Computed values

Calculations on the (1 0 1) face of LaMnSiN in P4/nmm (outermost layer La, subsurface Mn) with r2SCAN yield a local moment on the manganese atoms nearest the surface of 3.59 μ_B. Calculations on the (1 0 1) face of Ce₂CrN₃ in Immm (outermost layer Ce, subsurface N) with r2SCAN yield a local moment on the chromium atoms nearest the surface of 2.28 μ_B.